Computed values

compound; system; theory; remark; result
gaseous GeH2Et2; name: diethylgermane; r2SCAN-D4//ωB97X-D3(BJ); not checked against measurements; "IP_vert 9.49 eV; adiabatic IP 8.72 eV"
gaseous P(CF3)2; name: bis(trifluoromethyl)phosphorus; r2SCAN-D4//ωB97X-D3(BJ); not checked against measurements; "IP_vert 10.74 eV; adiabatic ionisation energy to the rearranged cation 8.49 eV; VEA 2.33 eV; adiabatic electron affinity (AEA) 2.66 eV; first VDE of the corresponding monoanion 2.86 eV"
gaseous InBr3; name: indium tribromide; PBE0-D3(BJ)//ωB97X-D3(BJ); not checked against measurements; "IP_vert 10.40 eV; adiabatic IP 10.02 eV; VEA 1.31 eV; adiabatic electron affinity (AEA) 2.45 eV; first VDE of the corresponding monoanion 3.32 eV"
gaseous InMe(hfac); name: (hexafluoroacetylacetonato)(methyl)indium; PBE0-D3(BJ)//ωB97X-D3(BJ); not checked against measurements; "IP_vert 7.82 eV; adiabatic IP 6.67 eV; VEA 1.59 eV; adiabatic electron affinity (AEA) 2.24 eV; first VDE of the corresponding monoanion 2.77 eV"
gaseous MnF2; name: manganese difluoride; r2SCAN-D4//ωB97X-D3(BJ); not checked against measurements; "IP_vert 11.27 eV; adiabatic IP 10.67 eV; VEA 0.99 eV; adiabatic electron affinity (AEA) 0.99 eV; first VDE of the corresponding monoanion 1.06 eV"
gaseous ZnEtCl; name: chloro(ethyl)zinc; B2GP-PLYP-D3(BJ)//ωB97X-D3(BJ); -; IP_vert 10.21 eV
gaseous PbOCl2; name: dichlorooxolead; r2SCAN-D4//ωB97X-D3(BJ); not checked against measurements; "IP_vert 10.19 eV; adiabatic IP 9.86 eV; VEA 2.50 eV; adiabatic electron affinity (AEA) 3.98 eV"
gaseous B(vinyl); name: vinylboron; B2GP-PLYP-D3(BJ)//ωB97X-D3(BJ); not checked against measurements; "IP_vert 8.47 eV; adiabatic IP 8.35 eV; VEA 0.23 eV; adiabatic electron affinity (AEA) 0.60 eV; first VDE of the corresponding monoanion 0.76 eV"
gaseous Cd(OH)2; name: dihydroxocadmium; B2GP-PLYP-D3(BJ)//ωB97X-D3(BJ); not checked against measurements; "IP_vert 10.78 eV; adiabatic IP 10.40 eV; VEA 0.16 eV; adiabatic electron affinity (AEA) 0.67 eV; first VDE of the corresponding monoanion 1.53 eV"
gaseous Ir(Me-amd)(cod); name: (1,5-cyclooctadiene)(N,N'-dimethylacetamidinato)iridium; PBE0-D3(BJ)//ωB97X-D3(BJ); not checked against measurements; "IP_vert 6.54 eV; adiabatic IP 6.29 eV"
gaseous WO2(OMe)2; name: dimethoxodioxotungsten; r2SCAN-D4//ωB97X-D3(BJ); not checked against measurements; "IP_vert 10.13 eV; adiabatic IP 9.84 eV; adiabatic electron affinity (AEA) 0.73 eV; first VDE of the corresponding monoanion 1.97 eV"
gaseous IrH(PF3); name: hydrido(trifluorophosphine)iridium; r2SCAN-D4//ωB97X-D3(BJ); not checked against measurements; "IP_vert 8.16 eV; adiabatic IP 7.95 eV; VEA 1.16 eV; first VDE of the corresponding monoanion 2.97 eV"
gaseous PtBr3; name: platinum tribromide; PBE0-D3(BJ)//ωB97X-D3(BJ); not checked against measurements; "IP_vert 9.51 eV; adiabatic IP 9.65 eV; VEA 3.76 eV; adiabatic electron affinity (AEA) 3.90 eV; first VDE of the corresponding monoanion 3.97 eV"
gaseous c-C5HF7; name: 1,3,3,4,4,5,5-heptafluorocyclopentene; B2GP-PLYP-D3(BJ)//ωB97X-D3(BJ); -; "IP_vert 11.76 eV; adiabatic IP 11.27 eV; adiabatic electron affinity (AEA) 0.57 eV"
gaseous SiCl(OH); name: chloro(hydroxo)silicon; PBE0-D3(BJ)//ωB97X-D3(BJ); not checked against measurements; "IP_vert 9.97 eV; adiabatic IP 9.27 eV; VEA 0.28 eV; adiabatic electron affinity (AEA) 0.54 eV; first VDE of the corresponding monoanion 0.81 eV"
gaseous TiMeCl; name: chloro(methyl)titanium; B2GP-PLYP-D3(BJ)//ωB97X-D3(BJ); not checked against measurements; "IP_vert 7.63 eV; adiabatic IP 7.36 eV"